DFT results

Crystal & Symmetry & System & Method & Remark & Result \\
\hline
gallium aluminum oxide (GaAlO$_{3}$) & R3m & at a pressure of 2 GPa & rev-vdW-DF2 & - & a-axis lattice constant 3.100 angstrom; c-axis lattice parameter 17.78 angstrom; theoretical density 4.872 g cm⁻³; mean distance to the closest neighbouring atom 1.907 angstrom; shortest Al–neighbor distance in the first coordination shell 1.985 angstrom; distance from Al to its farthest first-shell neighbor 2.040 angstrom \\
SrCoO$_{6}$I & P312 & - & SevenNet-l3i5 (machine-learned potential) & - & second-order elastic constant C$_{44}$ 32.65 GPa; Poisson's ratio (Voigt–Reuss–Hill average) 0.265; speed of sound (longitudinal, polycrystalline) 4.720 km/s; transverse wave speed c$_{T}$ in a polycrystalline solid 2.668 km/s; Debye temperature from elastic constants 369.2 K \\
GaBr$_{2}$I & P6$_{3}$/mmc & - & DFT-LDA & doubtful: it relaxed to a cell whose proportions differ from the given one's by over 8% & atomic volume 34.8 Å3/atom \\
intermetallic MoNb$_{6}$In & Pm$\bar{3}$ & - & r2SCAN meta-GGA & - & calculated energy gap 0.00 eV \\
C11b molybdenum digermanide & - & uniaxial strain ∥ [001]: +1.6% & HSE06 hybrid DFT & - & mean density of states in a window of roughly ±0.2 eV centred on E$_{F}$ 0.098 states/eV per atom; energy relative to the unstrained structure 4.291 meV/atom; axial stress under uniaxial loading (tensile positive) 5.559 GPa \\
intermetallic Ta$_{3}$NbRh$_{4}$ & I4/mmm & - & r²SCAN+rVV10 & - & mean density of states in a window of roughly ±0.2 eV centred on E$_{F}$ 0.748 states/eV per atom \\
TiNb2Al2 & P4/mbm & on the lattice of TiMo2Al2 & AM05 & - & mean density of states in a window of roughly ±0.2 eV centred on E$_{F}$ 0.729 states/eV per atom \\
magnesium silver gallium telluride (MgAgGaTe$_{3}$) & Cm & - & DFT (PBEsol) & - & Voigt–Reuss–Hill shear modulus 13.76 GPa; VRH Young's modulus 37.31 GPa; Poisson's ratio (Voigt–Reuss–Hill average) 0.356; speed of sound (longitudinal, polycrystalline) 3.438 km/s; transverse wave speed c$_{T}$ in a polycrystalline solid 1.626 km/s \\
potassium chromium oxide (K$_{2}$CrO$_{2}$) & P$\bar{3}$m1 & - & DFT (PBEsol) & without LO-TO splitting & highest-frequency Γ mode without LO–TO splitting 501 1/cm \\
intermetallic HfAgGa & P$\bar{6}$m2 & same cell size and shape as HfAgSi & HSE06 hybrid DFT & - & mean density of states in a window of roughly ±0.2 eV centred on E$_{F}$ 0.351 states/eV per atom; mean Fermi velocity ⟨v$_{F}$⟩ 6.945 10⁵ m/s \\
Al6WO12 & R-3 & at 2 GPa & DSH & - & calculated energy gap 5.82 eV \\
NaBC & P6$_{3}$/mmc & -1.5% biaxial strain parallel to (0001) & DFT (PBEsol) & doubtful & average ε$_{∞}$ 8.696; long-wavelength index of refraction (isotropic average) 2.949 \\